{"compound": "Hf2TiMoSi2", "space_group": "P21/m", "system": "(100) surface, 13.8 Å film", "method": "PBEsol", "electronic DOS in a window of about ±0.2 eV centered on the Fermi energy [states/eV per atom]": 0.643}
{"compound": "TeO₃", "system": "substitutional Cl impurity at the O site in a sheet, 1 in 24", "method": "r²SCAN", "a [Å]": 5.266, "distance between the outermost atomic planes [Å]": 2.934, "average nearest-neighbor distance at the 2-coordinate dopant site [Å]": 2.588, "relative variation of the area per atom [%]": 3.160}
{"compound": "CuFeSb", "space_group": "P4/nmm", "system": "(100) surface, 7.7 Å film", "method": "HSE06", "electronic DOS in a window of about ±0.2 eV centered on the Fermi energy [states/eV per atom]": 0.190, "spin polarization around the Fermi energy [%]": 30.58, "largest single-site spin moment (m_max) [Bohr magnetons]": 3.258}
{"compound": "NbVN2", "space_group": "Imm2", "system": "(100) surface, 4.3 Å film", "method": "PBEsol", "calculated VBM–CBM gap [eV]": 0.00}
{"compound": "PtAu4", "space_group": "I4/m", "method": "PBEsol", "ΔEf [eV atom⁻¹]": 0.03}
{"compound": "MgCaSrP₂", "system": "(110) surface slab, about 8 Å thick (on the ordered crystal's own axes), with Hg for the outermost Ca", "method": "PBEsol", "average nearest-neighbor distance [Å]": 2.615, "distance between the outermost atomic planes [Å]": 6.907, "distance from a substituent to the closest unsubstituted atom of the slab [Å]": 2.449}
{"compound": "Ba₂OHI(1 0 0) surface", "space_group": "#12", "system": "12.2 Å film", "method": "HISS", "remark": "doubtful: it includes the strain energy of another functional's geometry", "specific surface energy [J m-2]": 0.32}
{"compound": "Al₄PtIr₃", "space_group": "#123", "system": "neutral missing Al atom (13-fold site), 32-atom cell, from the pure elements", "method": "TPSS", "remark": "doubtful: it includes the strain energy of another functional's geometry", "ΔEf [eV]": 2.40}
{"compound": "ordered PtS₀.₇₅Te₁.₂₅", "space_group": "#156", "system": "neutral missing S atom (site 2 of 3), 36-atom cell, from the pure elements", "method": "optB88-vdW", "remark": "doubtful: it includes the strain energy of another functional's geometry", "ΔEf [eV]": 1.86}
{"compound": "Ge₅Si(101̄0) surface", "space_group": "#189", "system": "11.9 Å film, hydrogen-capped", "method": "HSE06", "calculated VBM–CBM gap [eV]": 1.45}
{"compound": "Y6PAs5", "space_group": "C2/m", "system": "neutral As vacancy (site 2 of 3), 36-atom cell", "method": "TM", "electronic DOS in a window of about ±0.4 eV centered on the Fermi energy [states/eV per atom]": 0.208}
{"compound": "HfGe(0 0 1) surface", "space_group": "#225", "system": "10.7 Å film", "method": "WC", "electronic DOS in a window of about ±0.2 eV centered on the Fermi energy [states/eV per atom]": 0.235}
{"compound": "SnCrRbSe₄", "space_group": "#6", "system": "substitutional Ga impurity at the Sn site, 1 in 4", "method": "HSE06", "calculated widest band gap in the vicinity of the Fermi level [eV]": 0.263, "calculated ε(lowest unoccupied) − ε(highest occupied) [eV]": 0.000, "net magnetic moment of the simulation cell (spin only) [Bohr magnetons]": 11, "largest single-site spin moment (m_max) [Bohr magnetons]": 3.148}
{"compound": "Pt₃Co(112̄0) surface", "space_group": "#166", "system": "5.4 Å film", "method": "HSE06", "calculated VBM–CBM gap [eV]": 0.00}
{"compound": "PdTa", "space_group": "#129", "method": "optB86b-vdW", "electronic DOS in a window of about ±0.4 eV centered on the Fermi energy [states/eV per atom]": 0.628}
{"compound": "Ga₆NSbP₂As₂", "space_group": "#6", "method": "PET-OMAD-S (machine-learned potential)", "K0 [GPa]": 73}